| compound | symmetry | system | functional | remark | CBM effective mass [m0] |
|---|---|---|---|---|---|
| half-Heusler TiPtGe | - | +1.5% uniaxial strain along [110], other dimensions held | DFT-r2SCAN | doubtful | 0.58 |
| cotunnite HfO2 | - | -1.5% biaxial strain in the (001) plane | DFT-PBEsol | - | 0.80 |
| nickel platinum oxide (NiPtO4) | P-3m1, #164 | - | DFT-HSE06 | - | 1.12 |
| thallium nickel aluminum fluoride (TlNiAlF6) | P312, #149 | +3.6% biaxial strain in the (0001) plane | WC | doubtful | 5.47 |